Simulation summary

Formula, Space group, Functional, Formation energy [eV per atom]
Rh4ZrMg2Ge, P4/mmm, PBEsol, -0.7
CaZrIr2Al, I-4m2, PET-OMat-S (machine-learned potential), -0.8
Pd2PtMg, P4/mmm, r2SCAN, -0.5
Au3Ir, I4/mmm, SOGGA, 0.4
AgEu4As, Cmmm, r2SCAN+D3(BJ), -0.6
Co2SiGe2, P-3m1, LDA, -0.2
Pt2Ir2Sr4C3N, Fmmm, PBEsol, -0.3
Cd4ZnS3Se2, R3m, PET-OMAD-S (machine-learned potential), -0.6